{"formula": "amorphous InGaZnO4", "case": "O atom (bonded to 1 In and 2 Ga; to 2 In and 2 Ga without the defect; 3.06 Å from the defect) at interstitial H (charge -1; as H on metal; nearest metals Zn at 1.6 Å, Zn at 1.7 Å, In at 3.2 Å, In at 3.2 Å and Ga at 3.3 Å)", "xc": "r²SCAN", "remark": "such values missed their lab check; a learned potential made the glass; usually not the lowest form at this charge", "NQCC C_Q for ¹⁷O [MHz]": 3.47, "quadrupole asymmetry parameter η": 0.73}